DFT results

Formula & Case & Method & Remark & Result \\
\hline
clean Si(001)-2×1 & band of the Ge-H stretch of GeH bonded to Ge and two Si (one mode per cell) at the reacting site after the step SiH2Cl2(g) → SiHCl2* + H* (at the two atoms of one dimer (bare Ge and bare Ge)), 2.4 nm² cell & rev-vdW-DF2 & the product may have lower forms & mean length of the bonds involved in the stretch 1.554 Å \\
β-Si3N4(0001) with 6.0 F and 6.0 NH per nm² & band of the Si-F stretch of F bonded to Si (mixed with the motion of the slab's own bonds; 9 modes per cell), 1.5 nm² cell & r2SCAN+rVV10 & - & mean length of the bonds involved in the stretch 1.596 Å; Cartesian interatomic force constant along the bond 28.2 eV/Å²; contribution of the assigned motion to the band 75 % \\
bare AlN(10-10) & band of the Al-N stretch of N bonded to Al and two C (mixed with the motion of the slab's own bonds; one mode per cell) at the reacting site after the step SiMe3(NMe2) → SiMe3* + NMe2*, 0.9 nm² cell & r2SCAN+rVV10 & the product may have lower forms & mean length of the bonds involved in the stretch 1.829 Å; Cartesian interatomic force constant along the bond 15.1 eV/Å²; contribution of the assigned motion to the band 46 % \\
amorphous SiO$_{2}$ slab bearing 4.1 OH per square nanometer of surface & band of the Si-O stretch of OH bonded to Si (mixed with the motion of the slab's own bonds; the lower in wavenumber of 2 such; one mode per cell) at the reacting site before the step O-H* + O-Hf(C5H5)(NMe2)2* → (O)2Hf(C5H5)(NMe2)* + HNMe2 (earlier: HfCp(NMe2)3 binds at O-H and loses NMe2 as HNMe2), 1.5 nm² cell & DFT-PBEsol & one small patch, and a learned potential made the glass & mean length of the bonds involved in the stretch 1.646 Å \\
clean Si0.75Ge0.25(001)-2×1 & band of the antisymmetric Si-Cl stretch of Cl bonded to Si (one mode per cell) at the reacting site after the step SiH2Cl2(g) → SiHCl2* + H* (at the two atoms of one dimer (bare Si and bare Si)), 2.4 nm² cell & rev-vdW-DF2 & the product may have lower forms & mean length of the bonds involved in the stretch 2.073 Å \\
H-passivated 4H-SiC(0001) with one H per top-layer Si atom & band of the Si-H stretch of SiH bonded to three C (12 modes per cell), 1.0 nm² cell & r2SCAN+rVV10 & - & mean length of the bonds involved in the stretch 1.490 Å; Cartesian interatomic force constant along the bond 15.8 eV/Å² \\
(2×1) Ge(001) with H termination everywhere else & band of the antisymmetric Ge-H stretch of GeH3 bonded to Ge (2 modes per cell) at the reacting site before the step GeH3* → GeH* + H2(g) (at the two atoms of one dimer (Ge-GeH3 and Ge-H)), 2.6 nm² cell & r2SCAN+rVV10 & - & mean length of the bonds involved in the stretch 1.530 Å; Cartesian interatomic force constant along the bond 15.7 eV/Å² \\
hydroxylated bixbyite In2O3(111), with 3.4 bridging OH per nm² & band of the Mo-Cl stretch of Cl bonded to Mo (mixed with the skeletal bend at Mo bonded to Cl and three O; one mode per cell) at the reacting site after the step O-H* + MoO2Cl2 → O-MoO2Cl* + HCl, 1.8 nm² cell & rev-vdW-DF2 & the product may have lower forms & mean length of the bonds involved in the stretch 2.272 Å \\